At the DD-r2SCAN level, Mn replacing Ge in tetragonal germanium(IV) oxide (net spin 3 μB at charge 0 and 4 μB at charge -1) (remark: such values missed their lab check) shows a PL band width W(0 K) for electron capture by the 0 state of 0.73 eV and an emission bandwidth at 0 K for hole capture by a center of charge -1 of 0.66 eV.

According to DD-r2SCAN, Ga replacing Al paired with the O vacancy in corundum (aluminum(III) oxide) (net spin 0 μB at charge 0 and 1 μB at charge -1) (remark: such values missed their lab check) has an emission bandwidth at 0 K for hole capture by a center of charge -1 of 0.70 eV.

At the DD-r2SCAN level, substitutional As paired with the H interstitial in diamond (carbon) (net spin 1 μB at charge +1 and 0 μB at charge 0, in a metastable form at charge 0) (remark: the pair isn't bound at some charges; such values missed their lab check) shows a PL band width W(0 K) for electron capture by the +1 state of 0.38 eV and an emission bandwidth at 0 K for hole capture by a center of charge 0 of 0.30 eV.

According to HISS, Al replacing Si paired with the C vacancy in 4H-carborundum (on the hexagonal site of C and the quasi-cubic site of Si, net spin 1 μB at charge 0 and 0 μB at charge -1) (remark: the spin is unsure; such values missed their lab check) has an emission bandwidth at 0 K for hole capture by a center of charge -1 of 0.44 eV.

At the DFT-r2SCAN level, Pd on Mg's site in MgO [Fm-3m] (net spin 1 μB at charge -1 and 0 μB at charge -2) (remark: such values missed their lab check) shows an emission bandwidth at 0 K for hole capture by a center of charge -2 of 0.60 eV.

At the DD-r2SCAN level, N on O's site next to N on O's site in monoclinic HfO2 [P21/c] (on the O site with 4 Hf neighbours at a mean 2.20 Å and the O site with 4 Hf neighbours at a mean 2.20 Å, net spin 1 μB at charge -1 and 0 μB at charge -2, in a metastable form at charge -2) (remark: one charge is never the lowest (negative U); the pair isn't bound at some charges; the host also self-traps holes; such values missed their lab check) shows an emission bandwidth at 0 K for hole capture by a center of charge -2 of 0.48 eV.

According to HISS, B replacing Si paired with a Si antisite on the N site in β-trisilicon tetranitride (on the N site with 3 Si neighbours at a mean 1.73 Å, net spin 0 μB at charge +2 and 1 μB at charge +1) (remark: such values missed their lab check) has a PL band width W(0 K) for electron capture by the +2 state of 0.64 eV.

At the DD-r2SCAN level, the N interstitial in hafnium zirconate (HfZrO₄) [Pc] (net spin 1 μB at charge -2 and 0 μB at charge -3) (remark: one charge is never the lowest (negative U); the same atoms are lower as another defect; the host also self-traps holes; such values missed their lab check) shows an emission bandwidth at 0 K for hole capture by a center of charge -3 of 0.54 eV.

At the DD-r2SCAN level, N replacing O paired with the H interstitial in beta-gallium sesquioxide [C2/m] (on the O site with 3 Ga neighbours at a mean 1.91 Å, net spin 1 μB at charge +3 and 0 μB at charge +2, in a metastable form at charge +2) (remark: the pair isn't bound at some charges; such values missed their lab check) shows a PL band width W(0 K) for electron capture by the +3 state of 0.53 eV.

According to DFT-r2SCAN, Mn replacing Ga in zinc-blende gallium monophosphide (net spin 4 μB at charge 0 and 5 μB at charge -1) (remark: such values missed their lab check) has a PL band width W(0 K) for electron capture by the 0 state of 0.12 eV and an emission bandwidth at 0 K for hole capture by a center of charge -1 of 0.10 eV.

At the DFT-r2SCAN level, substitutional Au paired with the Li interstitial in c-elemental silicon (net spin 2 μB at charge 0 and 1 μB at charge -1) (remark: the spin is unsure; such values missed their lab check) shows a PL band width W(0 K) for electron capture by the 0 state of 0.03 eV and an emission bandwidth at 0 K for hole capture by a center of charge -1 of 0.09 eV.

According to DFT-r2SCAN, Ti replacing Al in w-aluminium nitride (net spin 1 μB at charge 0 and 2 μB at charge -1) (remark: such values missed their lab check) has an emission bandwidth at 0 K for hole capture by a center of charge -1 of 0.55 eV.

According to DFT-r2SCAN, C replacing O in monoclinic zirconium(IV) oxide [P2₁/c] (on the O site with 3 Zr neighbours at a mean 2.09 Å, net spin 1 μB at charge +5 and 0 μB at charge +4, in a metastable form at charge +4) (remark: it has rearranged away from the named sites; one charge is never the lowest (negative U); such values missed their lab check) has a PL band width W(0 K) for electron capture by the +5 state of 0.53 eV.

According to DD-r2SCAN, Co on Y's site in cubic Y2O3 [Ia-3] (on the Y site with 6 O neighbours at a mean 2.28 Å, net spin 4 μB at charge 0 and 3 μB at charge -1) (remark: such values missed their lab check) has a PL band width W(0 K) for electron capture by the 0 state of 0.63 eV.

At the DFT-r2SCAN level, Cu replacing B in cubic boron monoarsenide [F4̄3m] (net spin 1 μB at charge -1 and 0 μB at charge -2) (remark: such values missed their lab check) shows a PL band width W(0 K) for electron capture by the -1 state of 0.11 eV and an emission bandwidth at 0 K for hole capture by a center of charge -2 of 0.08 eV.

According to HISS, Fe on Ga's site next to Ge on Ga's site in wurtzite GaN [P63mc] (net spin 5 μB at charge +1 and 4 μB at charge 0) (remark: such values missed their lab check) has a PL band width W(0 K) for electron capture by the +1 state of 0.49 eV and an emission bandwidth at 0 K for hole capture by a center of charge 0 of 0.50 eV.

According to HISS, Si replacing As paired with the As vacancy in zinc-blende gallium monoarsenide (net spin 0 μB at charge 0 and 1 μB at charge -1) (remark: one charge is never the lowest (negative U); such values missed their lab check) has an emission bandwidth at 0 K for hole capture by a center of charge -1 of 0.16 eV.

According to HISS, Ru replacing In in zinc-blende indium monophosphide (net spin 1 μB at charge 0 and 2 μB at charge -1) (remark: such values missed their lab check) has an emission bandwidth at 0 K for hole capture by a center of charge -1 of 0.16 eV.